DFT results

compound & system & method & remark & result \\
\hline
freestanding (010)-oriented monoclinic ZrO$_2$ (P21/c) thin film with a thickness of 6 cation layers & 2×1 cell, bare & r2SCAN+rVV10 & not checked against measurements & effective coordination number in cation layer 1 (counted from the surface, mean of both faces) 5.2; effective coordination number in cation layer 2 (counted from the surface, mean of both faces) 6.4; effective coordination number in cation layer 3 (counted from the surface, mean of both faces) 6.5 \\
a free-standing (011) film of 8 cation layers cut from monoclinic (P21/c) HfO2 & at -3% biaxial strain, bare & r2SCAN+rVV10 & not checked against measurements & effective coordination number in cation layer 1 (counted from the surface, mean of both faces) 5.1; effective coordination number in cation layer 2 (counted from the surface, mean of both faces) 6.1; effective coordination number in cation layer 3 (counted from the surface, mean of both faces) 6.7; effective coordination number in cation layer 4 (counted from the surface, mean of both faces) 6.7 \\